First-principles data

Tris(cyclopentadienyl)lanthanum adsorbed on a full inhibitor layer of aniline (bound by aniline + OH* → C6H6N* + H2O; 4.2 per nm²) on amorphous HfO₂ with 6.7×10¹⁴ OH/cm² (1.19 nm² cell) was studied in r2SCAN+rVV10 (remark: one patch of a glass that a learned potential made), where its shortest distance from the molecule's La to an inhibitor's C equals 3.22 Å, its height of the precursor's La above the undisturbed layer's top heavy atom equals 0.6 Å and its net Bader charge of the adsorbed molecule equals -0.03 e.
Within r2SCAN+rVV10, tris(cyclopentadienyl)lanthanum adsorbed on a full inhibitor layer of butanethiol (bound by BuSH → C4H9S* + ½ H2; 5.6 per nm²), less one molecule per cell, on clean TiN(100) (1.78 nm² cell) (remark: the reference layer relaxed to a lower form) is found to have a shortest distance from the molecule's La to an inhibitor's C of 3.20 Å, a height of the precursor's La above the undisturbed layer's top heavy atom of 2.5 Å and a net Bader charge of the adsorbed molecule of 0.00 e.